DFT results

Ag₂TaNbO₆ [P4/m]
functional: PBE
B_0: 166 GPa

CuAl₃ [C2/m]
functional: PBEsol
B_0: 100 GPa

ErCoCuB₂ [I-4m2]
functional: MACE-MPA-0 (machine-learned potential)
B_0: 155 GPa

HfNbRu₂O₈ [C2/m]
functional: MACE-MPA-0 (machine-learned potential)
B_0: 200 GPa

cubic perovskite RbSnI₃
functional: PET-OMAD-S (machine-learned potential)
B_0: 15 GPa

SC16 GaAs [Pa-3]
functional: GFN1-xTB (tight binding)
B_0: 54 GPa
measured: GaAs (F-43m): bulk modulus 75.4 GPa (298 K, adiabatic)

Fe₂Co₃Pt [Cmmm]
functional: EAM (force field)
remark: doubtful: the cell is unstable against strain in DFT
B_0: 226 GPa

Ru₂PtCoSi₄ [Pm]
functional: MACE-MPA-0 (machine-learned potential)
B_0: 189 GPa